{"compound": "dissociation of adsorbed CH3NC(CH3)NCH2 into adsorbed CH3NC(CH3)NCH and H on the Co/Si-terminated CoSi(100) surface", "method": "harmonic transition-state theory on optB88-vdW//rev-vdW-DF2", "remark": "the same calculation in rev-vdW-DF2 missed its lab check on barriers", "log10 k_fwd (s⁻¹) at 200 °C": 4.3, "log10 k_fwd (s⁻¹) at 300 °C": 5.9, "log10 k_fwd (s⁻¹) at 400 °C": 7.0, "log10(k_rev/s⁻¹) at 300 °C, per site at unit coverages": 9.2, "log10 of the reactive sticking probability at 300 °C": 0.0}